Computed values

[DFT-r2SCAN] orthorhombic Ni₂PtB [Cmcm, No. 63]: modulus of rigidity (G) = 67.0 GPa, Young's modulus E = 184 GPa, Poisson's ratio = 0.37, ρ = 12.9 g cm⁻³, bulk modulus −V(∂P/∂V) = 243 GPa, universal anisotropy index A^U = 1.1
[r²SCAN+rVV10] monoclinic C₁₃H₁₁CdCl₂NO₅ [P2₁, No. 4]: conduction-band density-of-states effective mass = 8.8 m0, conduction band effective density of states Nc at 300 K = 6.6e+20 cm⁻³, energy difference between the first and second conduction bands = 0.00 eV, effective mass of holes = 14 m0, mdh* = 10 m0, effective density of states at the valence band edge at 300 K = 7.9e+20 cm⁻³